First-principles data

compound  symmetry  theory  resistivity times mean free path along worst axis [×10⁻¹⁶ Ω m²]  spin polarisation of current [%]
FePd12Cu3  P4/mmm, tetragonal  r2SCAN  10.2  39